Computed values

U4ReOsAl6 (P-3m1) (+3% uniaxial strain along [0001]) was studied in r2SCAN (remark: doubtful), where its E(ε) − E(0) equals 9.234 meV atom⁻¹ and its uniaxial stress (+ tensile, − compressive) equals 5.221 GPa.

Within r²SCAN+D3(BJ), triclinic C₈H₂₁NO₄S (#2) (remark: doubtful: it includes the strain energy of another functional's geometry) is found to have a heat of formation of -0.5 eV atom⁻¹.

CdTe (R3m) was studied in PET-OMat-S (machine-learned potential), where its G_VRH equals 13.02 GPa, its modulus of elasticity (Hill average) equals 34.54 GPa, its C11 equals 51.88 GPa, its C12 equals 26.54 GPa, its C13 equals 20.47 GPa and its C33 equals 59.05 GPa. In the lab, CdTe (F-43m) shows a shear modulus of 14 GPa (polycrystal, 298 K) and a Young's modulus of 37.3 GPa.

orthorhombic Zr₂Ca₃SrS₄Te₄ (#38) was studied in r2SCAN, where its density of states N(E) averaged over approximately E_F ± 0.4 eV equals 0.259 states/eV per atom.